Simulation summary

MgZn2SSe2 (space group Cmc2_1) was studied in BLYP, where its formation energy per atom equals -1.04 eV atom⁻¹.
SrPbCu2O2Se2 (space group P3m1) was studied in r2SCAN+rVV10 (remark: without LO-TO splitting), where its top zone-centre optical mode equals 499 cm-1.